Q: What does HISS give for the monoclinic intermetallic V7Mo2(100) surface [C2/m] (13.5 Å slab)?
A: The work function is 3.65 eV.